Simulation summary

## tetragonal Ti2Pd9In intermetallic [P4/mmm, No. 123]
r²SCAN results
free-carrier plasma frequency: 2.67 eV
root-mean-square Fermi velocity: 3.78 ×10⁵ m/s
resistivity–mean free path product (ρλ): 29.9 ×10⁻¹⁶ Ω m²
ωp,min: 2.18 eV
plasma frequency along the direction where it is highest: 2.88 eV
ρλ product along the best axis: 25.9 ×10⁻¹⁶ Ω m²